orthorhombic AgClHgS [Pmma] / HSE06 / calculated band gap 2.59 eV
FrNa2AsS4 [I-42m], (100) surface, 7.2 Å film / SCAN+rVV10 / calculated band gap 2.62 eV
rhombohedral SrTiSb₂ (strontium titanium antimonide) [R-3m], (11-20) slab, t_film = 4.1 Å / PBEsol / calculated band gap 0.70 eV
CrRu2Zn [P4/mmm] / HSE06 / calculated band gap 0.00 eV
Ir-Co compound Ir₃Co, (100) film, film thickness ~8 Å / r2SCAN / calculated band gap 0.00 eV
YHBrI [P63mc] / HSE06+D3 / calculated band gap 4.09 eV
RuIrO4 [I41md], (110) surface, 11.2 Å film / PBEsol / calculated band gap 0.00 eV
VRuCoGa [P4mm], (110) surface, 6.3 Å film / MVS / calculated band gap 0.00 eV
rhombohedral indium sesquitelluride [R-3c], (10-11) slab, t_film = 9.2 Å / PBEsol / calculated band gap 0.50 eV; vs measured: bulk In2Te3 (α, F-43m): band gap 1.1 eV (298 K)
rhombohedral Co-Pd-Ni compound CoPd₃Ni₃ [R3m], (11-20) slab, t_film = 6.5 Å / PBEsol / calculated band gap 0.00 eV
In₈Se (indium selenide), (100) film, ~11 Å thick, outermost In replaced by Al / HISS / calculated band gap 0.00 eV
tetragonal Ir-Ni compound IrNi₄ [I4/m], (101) slab, t_film = 9.0 Å / HSE06 / calculated band gap 0.00 eV
Nb3Si2 [P4/mbm], (100) surface, 10.1 Å film / PBEsol / calculated band gap 0.00 eV
triclinic AsCd₃IMgSe₂ [P1] / HSE06 / calculated band gap 1.72 eV
orthorhombic Ag₂Se₃Si [Cmc2₁], (100) slab, t_film = 18.0 Å / HISS / calculated band gap 2.39 eV
tetragonal Ti-Pd-Cu compound Ti₂PdCu₂ [P4/nmm], (110) slab, t_film = 6.7 Å / r2SCAN / calculated band gap 0.00 eV